{"compound": "ordered Ge0.25Si0.75", "space_group": "Cmcm", "method": "PET-OMAD-S (machine-learned potential)", "Voigt–Reuss–Hill shear modulus [GPa]": 47.90, "VRH Young's modulus [GPa]": 120.3, "isotropic Poisson ratio (VRH)": 0.256, "hardness (Vickers, empirical estimate) [GPa]": 7.233, "longitudinal sound speed in the polycrystalline material [km s⁻¹]": 6.797, "polycrystalline transverse sound velocity [km s⁻¹]": 3.892}
{"compound": "CdGaSbTe", "space_group": "R3m", "method": "LDA", "Voigt–Reuss–Hill shear modulus [GPa]": 22.84, "VRH Young's modulus [GPa]": 59.41, "single-crystal elastic constant C11 [GPa]": 81.98, "single-crystal elastic constant C12 [GPa]": 32.54, "single-crystal elastic constant C13 [GPa]": 30.28, "single-crystal elastic constant C33 [GPa]": 97.59}
{"compound": "pyrite-type RuS2", "method": "PET-OMAD-S (machine-learned potential)", "Voigt–Reuss–Hill shear modulus [GPa]": 119.6, "VRH Young's modulus [GPa]": 291.4, "single-crystal elastic constant C11 [GPa]": 397.4, "single-crystal elastic constant C12 [GPa]": 60.07, "single-crystal elastic constant C44 [GPa]": 94.70, "isotropic Poisson ratio (VRH)": 0.218}
{"compound": "Ag2AuHf", "space_group": "I4/mmm", "method": "PET-OMat-S (machine-learned potential)", "Voigt–Reuss–Hill shear modulus [GPa]": 32.58, "VRH Young's modulus [GPa]": 90.05, "single-crystal elastic constant C11 [GPa]": 153.1, "single-crystal elastic constant C12 [GPa]": 129.9, "single-crystal elastic constant C13 [GPa]": 109.7, "single-crystal elastic constant C33 [GPa]": 144.8}
{"compound": "MgSrS2O8", "space_group": "P-3m1", "method": "MACE-MPA-0 (machine-learned potential)", "Voigt–Reuss–Hill shear modulus [GPa]": 25.18, "VRH Young's modulus [GPa]": 65.00, "single-crystal elastic constant C11 [GPa]": 109.2, "single-crystal elastic constant C12 [GPa]": 61.10, "single-crystal elastic constant C13 [GPa]": 22.50, "single-crystal elastic constant C33 [GPa]": 66.51}
{"compound": "MgPb3S3Se", "space_group": "R3m", "method": "PET-MAD-S 1.6 (machine-learned potential)", "Voigt–Reuss–Hill shear modulus [GPa]": 27.76, "VRH Young's modulus [GPa]": 71.84, "single-crystal elastic constant C11 [GPa]": 85.10, "single-crystal elastic constant C12 [GPa]": 39.36, "single-crystal elastic constant C13 [GPa]": 45.04, "single-crystal elastic constant C33 [GPa]": 95.75}
{"compound": "Pb3Ge5", "space_group": "R3m", "method": "PET-MAD-S 1.6 (machine-learned potential)", "Voigt–Reuss–Hill shear modulus [GPa]": 12.45, "VRH Young's modulus [GPa]": 33.56, "single-crystal elastic constant C11 [GPa]": 51.61, "single-crystal elastic constant C12 [GPa]": 24.14, "single-crystal elastic constant C13 [GPa]": 29.26, "single-crystal elastic constant C33 [GPa]": 67.88}
{"compound": "Cd2AlBiO6", "space_group": "R3", "method": "PBEsol", "Voigt–Reuss–Hill shear modulus [GPa]": 46.58, "VRH Young's modulus [GPa]": 126.0, "single-crystal elastic constant C11 [GPa]": 258.4, "single-crystal elastic constant C12 [GPa]": 129.2, "single-crystal elastic constant C13 [GPa]": 90.44}